Ba3Si4P6 (011) surface (P21/m), terminated by 2 Ba over Si, from the bulk band edges by r²SCAN -> EA 2.9 eV
Ag3CuIn4Te8 (110) surface (P-4), terminated by AgCuIn2Te4 over Te, from the bulk band edges by r²SCAN+rVV10 -> EA 4.6 eV
C6H6CuN5 (011) surface (Pmmn), terminated by 3 H (out of CuH5) over C, N (out of C2NH), C, C2H (out of C2NH), 2 N, N, a half-occupied layer of C, CuH2 (out of CuH5) and C, from the bulk band edges by r²SCAN+rVV10 -> EA 0.4 eV
Mg3SeS2 (010) surface (Immm), terminated by Mg3SeS2 over Mg3SeS2, from the bulk band edges by HSE06 -> EA 2.4 eV
Mg2SnSiAs4 (I-4), (001) surface, ending in half a plane of As over MgSn, from the bulk band edges by r²SCAN+rVV10 -> EA 3.9 eV
Tl2Te3 (C2/c), (100) surface, ending in Tl over Te, from the bulk band edges by HSE06 -> EA 3.5 eV
stannite-type Cu2ZnGeS4 (110) surface, terminated by a half-occupied layer of Cu2S2 over ZnGeS2, from the bulk band edges by HSE06 -> EA 4.5 eV
MgNiO2 (210) surface (P4/mmm), terminated by NiO over MgO, from the bulk band edges by r²SCAN+U -> EA 2.1 eV